compound; symmetry; system; functional; density of states within about 0.2 eV of the Fermi level [states/eV per atom]
Al4CuNi2; R-3m; -; rMS-RPBEl; 0.339
Ti3In; Pm-3m; (111) surface, 4.7 Å film; vdW-DF3-opt2; 2.115